Computed values

Q: What does revTPSS give for CoC6N6H3 in P-31m?
A: The calculated Eg (direct) is 4.295 eV.

Q: What does hybrid DFT (HSE06) give for HfRhIn₅ in P4/mmm, no. 123?
A: The volume is 21.5 Å³/atom.